DFT results

tetragonal CdNi2F6 [P4_2/mnm] / r2SCAN+U / average nickel spin moment with its induced spin polarisation included: 2 μB
orthorhombic Bi2CuIrO8 [Cmmm] / r2SCAN / average copper spin moment with its induced spin polarisation included: 0.67 μB / average iridium spin moment with its induced spin polarisation included: 1.42 μB
tetragonal GdBi2O4Cl [P4/mmm] / r2SCAN / average gadolinium spin moment with its induced spin polarisation included: 7 μB
Na14Mn2O9 [P-3] / r2SCAN+U / average manganese spin moment with its induced spin polarisation included: 5 μB